Crystal & Symmetry & Case & Theory & Electronic DOS in a window of about ±0.4 eV centered on the Fermi energy [states/eV per atom] \\
\hline
orthorhombic HfNZr & Cmmm & SL with (m, n) = (1, 1) & GGA-PBE & 0.456 \\
rhombohedral CFLaY & R$\bar{3}$m & SL with (m, n) = (2, 2) & WC & 0.333 \\
cubic Ag$_2$MgSc & Fm$\bar{3}$m & - & r2SCAN+rVV10 & 0.594 \\
AlGaNP & Pc & 2 + 2 superlattice & r2SCAN+D3(BJ) & 0.052 \\